Calculated properties

Task: estimate the r²SCAN+D3(BJ) result for Ag substituting for Cd (site 1 of 3) in Cd5S3Se2 [C2] (1 in 15).
Answer: substitutional energy 2.27 eV